Computed values

Task: estimate the r2SCAN+rVV10 result for LaYBiI2 [P3m1, #156].
Answer: ΔHf -1.44 eV per atom

Q: What does r2SCAN+U give for NaCr(SO4)2 [P-3, #147]?
A: The ΔHf is -1.86 eV per atom.

Task: estimate the DFT-r2SCAN result for Co4Zn3 [I4/mmm].
Answer: ΔHf 0.01 eV per atom

Q: What does DFT-r2SCAN give for Sc2MgCu2 [P4/mbm]?
A: The ΔHf is -0.23 eV per atom.

Task: estimate the DFT-r2SCAN result for Ba3Sn4 [P42/mnm, #136].
Answer: ΔHf -0.77 eV per atom

Task: estimate the DFT-r2SCAN result for AgZn3 [P63/mmc, #194].
Answer: ΔHf -0.03 eV per atom

Task: estimate the DFT-r2SCAN result for Rb2Lu2(Te4O10)(TeO3)2 [P-1, #2].
Answer: ΔHf -1.79 eV per atom

Task: estimate the DFT-r2SCAN result for SrIn6Sn2 [P-3m1, #164].
Answer: ΔHf -0.17 eV per atom

Task: estimate the r2SCAN+rVV10 result for Bi4As3Se [Pm, #6].
Answer: ΔHf -0.07 eV per atom

Task: estimate the r2SCAN+rVV10 result for CsZn2SbBr8 [R-3, #148].
Answer: ΔHf -1.06 eV per atom

Q: What does DFT-r2SCAN give for Ni8GaB2 [C2/m]?
A: The ΔHf is -0.21 eV per atom.

Q: What does DFT-r2SCAN give for Fe2As3S [Pm, #6]?
A: The ΔHf is -0.23 eV per atom.

Q: What does DFT-r2SCAN give for K3CrPu2S6 [C2/m, #12]?
A: The ΔHf is -1.70 eV per atom.

Task: estimate the r2SCAN+U+rVV10 result for Rb3K3CrI8 [C2/m, #12].
Answer: ΔHf -1.44 eV per atom

Q: What does DFT-r2SCAN give for BaSc4Al5 [P4/mmm, #123]?
A: The ΔHf is -0.36 eV per atom.

Q: What does DFT-r2SCAN give for La2RuCuN [P4/mmm]?
A: The ΔHf is -0.61 eV per atom.